Calculated properties

formula; space group; theory; result
HfSn₂GeN₄; Cm, no. 8; HSE06 hybrid DFT; heat of formation -0.29 eV atom⁻¹
SnYLa₂; P4/mmm, no. 123; PET-OMAD-S (machine-learned potential); K0 49 GPa